cubic Al3Zr (space group Pm-3m, No. 221), interstitial Al (Al_{i}), lowest-energy non-dumbbell interstitial found, in an open site
functional: PBEsol + dilute-defect thermodynamics with r2SCAN vibrations
remark: not checked against measurements
log10 ceq (per lattice site) at 400 °C, stoichiometric composition: -25.3
log10 of the equilibrium defect concentration per lattice site at 400 °C with 0.2 at.% excess Al: -24.2
log10 of the equilibrium defect concentration per lattice site at 400 °C with 0.2 at.% excess Zr: -26.2

cubic W (space group Im-3m, No. 229), vacancy (Vac_{W})
functional: RPBE + dilute-defect thermodynamics with r2SCAN vibrations
remark: the same calculation in r2SCAN missed its lab check on diffusion in compounds, but not in pure metals
log10 of the equilibrium defect concentration per lattice site at 400 °C: -23.8

hexagonal Al3Y (space group P63/mmc, No. 194), Y on the Al site (Y_{Al})
functional: RPBE + dilute-defect thermodynamics with r2SCAN vibrations
remark: not checked against measurements
log10 ceq (per lattice site) at 400 °C, stoichiometric composition: -16.8
log10 of the equilibrium defect concentration per lattice site at 400 °C with 0.2 at.% excess Al: -24.4
log10 of the equilibrium defect concentration per lattice site at 400 °C with 0.2 at.% excess Y: -2.7

cubic AuAl2 (space group Fm-3m, No. 225), interstitial Al (Al_{i}), lowest-energy non-dumbbell interstitial found, in an open site
functional: r2SCAN + dilute-defect thermodynamics with r2SCAN vibrations
remark: not checked against measurements
log10 ceq (per lattice site) at 400 °C, stoichiometric composition: -11.5
log10 of the equilibrium defect concentration per lattice site at 400 °C with 0.2 at.% excess Al: -9.1
log10 of the equilibrium defect concentration per lattice site at 400 °C with 0.2 at.% excess Au: -14.0

tetragonal Al3Nb (space group I4/mmm, No. 139), Nb on the Al site (Nb_{Al}), Wyckoff site of multiplicity 2 (4/mmm) in the D022-ordered structure
functional: PBEsol + dilute-defect thermodynamics with r2SCAN vibrations
remark: not checked against measurements
log10 ceq (per lattice site) at 400 °C, stoichiometric composition: -12.6
log10 of the equilibrium defect concentration per lattice site at 400 °C with 0.2 at.% excess Al: -25.7
log10 of the equilibrium defect concentration per lattice site at 400 °C with 0.2 at.% excess Nb: -2.7

cubic Mo3Si (space group Pm-3n, No. 223), Si on the Mo site (Si_{Mo})
functional: r2SCAN + dilute-defect thermodynamics with r2SCAN vibrations
remark: not checked against measurements
log10 ceq (per lattice site) at 400 °C, stoichiometric composition: -12.6
log10 of the equilibrium defect concentration per lattice site at 400 °C with 0.2 at.% excess Mo: -22.5
log10 of the equilibrium defect concentration per lattice site at 400 °C with 0.2 at.% excess Si: -2.7

orthorhombic Ni2Si (space group Pnma, No. 62), Ni on the Si site (Ni_{Si})
functional: RPBE + dilute-defect thermodynamics with r2SCAN vibrations
remark: not checked against measurements
log10 ceq (per lattice site) at 400 °C, stoichiometric composition: -6.6
log10 of the equilibrium defect concentration per lattice site at 400 °C with 0.2 at.% excess Ni: -2.7
log10 of the equilibrium defect concentration per lattice site at 400 °C with 0.2 at.% excess Si: -18.2

cubic Al3Li (space group Pm-3m, No. 221), interstitial Al (Al_{i}), lowest-energy non-dumbbell interstitial found, in an open site
functional: PBEsol + dilute-defect thermodynamics with r2SCAN vibrations
remark: not checked against measurements
log10 ceq (per lattice site) at 400 °C, stoichiometric composition: -17.7
log10 of the equilibrium defect concentration per lattice site at 400 °C with 0.2 at.% excess Al: -17.7
log10 of the equilibrium defect concentration per lattice site at 400 °C with 0.2 at.% excess Li: -17.8